DFT results

NiFe2Mn (R-3m, No. 166) by HSE06 hybrid DFT -> density of states within about 0.2 eV of the Fermi energy 0.374 states/eV per atom, spin polarization near the Fermi level -39.77 %, largest atomic spin magnetic moment 3.933 μ_B
Ni2SrSi2 (I4/mmm, No. 139) by HSE12s -> density of states within about 0.2 eV of the Fermi energy 0.402 states/eV per atom
Zn3CaGe (I4mm, No. 107) by vdW-DF-cx -> density of states within about 0.2 eV of the Fermi energy 0.277 states/eV per atom
Ti2TaVGe2 (P-4m2) by DFT-LDA -> density of states within about 0.2 eV of the Fermi energy 0.539 states/eV per atom
Hf3Te (Pm-3m, No. 221) by DFT-LDA -> density of states within about 0.2 eV of the Fermi energy 0.991 states/eV per atom, average Fermi velocity 3.954 10⁵ m/s
AlNiPdHf (P6_3mc, No. 186) by WC -> density of states within about 0.2 eV of the Fermi energy 0.597 states/eV per atom
Mo2AsP (Pmn2_1, No. 31) by AM05 -> density of states within about 0.2 eV of the Fermi energy 0.527 states/eV per atom
Al3AgZr4 (I4/mmm, No. 139) by DFT (PBEsol) -> density of states within about 0.2 eV of the Fermi energy 0.776 states/eV per atom, shear modulus (VRH average) 39.71 GPa, VRH-averaged elastic modulus E 106.5 GPa, elastic constant C11 155.7 GPa, elastic constant C12 82.50 GPa, elastic constant C13 91.04 GPa
Ga3B2P3Sb2 (R3m, No. 160), +1% (0001) biaxial strain by DFT (PBEsol) -> density of states within about 0.2 eV of the Fermi energy 0.116 states/eV per atom, ΔE vs. the undeformed cell 1.885 meV atom⁻¹, average in-plane normal stress (+ tensile, − compressive) 1.520 GPa
ZnCuAuTa (F-43m, No. 216) by rMS-RPBEl -> density of states within about 0.2 eV of the Fermi energy 0.429 states/eV per atom, average Fermi velocity 4.791 10⁵ m/s
LiMn3S4F2 (P-3m1), +2% uniaxial strain along [11-20], other dimensions held by HSE06 hybrid DFT -> density of states within about 0.2 eV of the Fermi energy 0.136 states/eV per atom, spin polarization near the Fermi level 100 %, largest atomic spin magnetic moment 4.278 μ_B
SnZnCu2SeTe3 (Cm, No. 8), +3% (001) biaxial strain by AM05 -> density of states within about 0.2 eV of the Fermi energy 0.094 states/eV per atom
Pd2Mo (I4/mmm, No. 139), at the lattice parameters of TaPd2 by optB88-vdW -> density of states within about 0.2 eV of the Fermi energy 1.001 states/eV per atom, average Fermi velocity 1.948 10⁵ m/s
AlZnZr2 (I4/mmm, No. 139) by rev-vdW-DF2 -> density of states within about 0.2 eV of the Fermi energy 0.775 states/eV per atom, average Fermi velocity 3.882 10⁵ m/s
ZrNb2C3 (Immm, No. 71) by DFT (PBEsol) -> density of states within about 0.2 eV of the Fermi energy 0.320 states/eV per atom, isotropically averaged Drude plasma energy 6.082 eV, ρ × λ (directional average) 9.666 10⁻¹⁶ Ω m²
Ag2YSr (P4/mmm, No. 123) by HSE06 hybrid DFT (remark: doubtful: the average over energy may be far from the value at the Fermi level itself, and can even change the other way) -> density of states within about 0.2 eV of the Fermi energy 0.665 states/eV per atom